We ran r²SCAN on an H atom (of a hydroxyl; nearest O at 0.999 and 1.74 Å; its O has Ga at 1.94 Å (which has 5 O), In at 2.22 Å (6 O), In at 2.53 Å (6 O)) at interstitial H (charge -1; as a hydroxyl; nearest metals In at 2.5 Å, Ga at 2.6 Å, In at 2.8 Å, In at 2.8 Å and Zn at 2.9 Å) in low-density amorphous InGaZnO₄ (5.53 g/cm³) (remark: such values missed their lab check, which had only other elements; a learned potential made the glass; it may ionize in a larger cell; metals trap two of the electrons, and in HSE06 such forms are almost never as stable as charge +1) and found that its nuclear quadrupole coupling constant C_Q of ²H is 0.202 MHz and its EFG asymmetry parameter η is 0.05.